Calculated properties

rock salt Al0.83Sc0.17N with compensating vacancies on 2.08% of the cation sites and compensating vacancies on 2.08% of the N sites, stress-free, one quasi-random Al39Sc8N47 cell; LDA (remark: the same calculation in r2SCAN+rVV10 missed its lab check); total energy difference with respect to the wurtzite phase 54.1 meV per formula unit